Crystal & Space group & System & Functional & E_strain [meV atom⁻¹] & Average in-plane normal stress (+ tensile, − compressive) [GPa] \\
\hline
GeHf3Si2Zr3 & P-62m, no. 189 & biaxially strained by +1.5% in the (11-20) plane, cell otherwise fixed & PET-OMat-S (machine-learned potential) & 7.426 & 3.953 \\
O8Sb2Sr3 & R-3m, no. 166 & biaxially strained by +2% in the (0001) plane, cell otherwise fixed & PET-OMAD-S (machine-learned potential) & 5.615 & 2.758 \\